interstitial C near the interface of SiO2 on the polar faces of 4H-SiC (0.7 Å into the 4H-SiC from interface 2, the C face, (000-1), of 4H-SiC against SiO2, bonded to 1 C + 3 Si at charge +2, bonded to 1 C + 1 H + 2 Si at charge -2) was studied in TASK (remark: one site in one model; shallow levels aren't counted; the defect moves or rebonds away from this site; its depth differs with its charge), where its equilibrium charge state for E_F = E_VBM of 4H-SiC equals 2 e and its stable charge state at the CBM of 4H-SiC equals -1 e.